compound  symmetry  functional  result
Ti5Nb2Mo5  C2/m  DFT (r2SCAN)  average net Bader charge per Ti atom 1.03 e; average net Bader charge per Nb atom 0.15 e; average net Bader charge per Mo atom -1.09 e
Sn4AuK3  Pmmn, No. 59  DFT (r2SCAN)  electron effective mass along [100] 0.21 m0; me* along c 0.37 m0; effective mass of electrons along the crystallographic b axis 1.2 m0
Co2S3O12  P-1, No. 2  r2SCAN+U  electron DOS effective mass 16 m0; effective density of states at the conduction band edge at 300 K 1.6e+21 per cm³; energy offset of the next same-spin conduction band 0.10 eV; effective mass (holes) 14 m0; hole density-of-states effective mass 12 m0; valence-band effective DOS at 300 K 1e+21 per cm³
CrMnO3  P-1, No. 2  r2SCAN+U shifted to the HSE06 gap  zero-frequency electronic refractive index 2.34; ion-clamped dielectric constant 5.50; refractive index at 589 nm 2.49; long-wavelength birefringence 0.287; Δn at 589 nm 0.391; νd 9.2
Ti5Mn3Sr7BaO24  Cm, No. 8  r2SCAN+U  stiffness coefficient c44 126 GPa; stiffness coefficient c55 126 GPa; stiffness coefficient c66 114 GPa; stiffness coefficient c15 -2.1 GPa; stiffness coefficient c25 -1.2 GPa; stiffness coefficient c35 -0.7 GPa
PaPtNaS3  Cmcm, No. 63  DFT (r2SCAN)  Vzz at the Na nucleus 0.27 ×10²¹ V/m²; Na quadrupolar asymmetry parameter ηQ 0.03; Na quadrupolar coupling constant CQ (absolute value) 0.667 MHz; highest ν_NQR(Na) 0.334 MHz
AgSbS3  R-3, No. 148  r2SCAN + SOC  spin splitting ΔEVB 0.00 meV; spin-splitting parameter α of the valence band 0.00 eV Å; conduction-band spin splitting Δc 0.00 meV; conduction-band spin-splitting constant α 0.00 eV Å
Zn3AuPt2Hf3  P-62m, No. 189  DFT (r2SCAN)  ε″ (interband, 0.5 eV) 71; ε″ (interband, 0.75 eV) 34; ε″ (interband, 1 eV) 27; ε″ (interband, 1.25 eV) 16; ε″ (interband, 1.5 eV) 18; ε″ (interband, 2 eV) 27